AlH(N(CH3)3)* dissociation to Al(N(CH3)3)* and H* on the Rh(111) surface by r2SCAN+rVV10//rev-vdW-DF2 (remark: the same calculation in rev-vdW-DF2 missed its lab check; the slab's lower magnetic state isn't used) → E_a from the adsorbed reactant 0.06 eV
elementary step CHCHO* + * → CHCO* + H* on Cu(111) by RPBE//rev-vdW-DF2 → E_a from the adsorbed reactant 0.86 eV
reaction Ti(N(CH3)2)3(NH2)(Cp)* → Ti(N(CH3)2)2(NH2)(Cp)* + N(CH3)2* on N/Ti-terminated TiN(100) by RPBE//rev-vdW-DF2 (remark: the top lies below the separated reactants or products) → E_a from the adsorbed reactant -0.22 eV
the reaction COOH* → CO* + OH* on Co(0001) by optB88-vdW//rev-vdW-DF2 (remark: the same calculation in rev-vdW-DF2 missed its lab check; the saddle is mainly another motion than the bond's breaking) → E_a from the adsorbed reactant 0.33 eV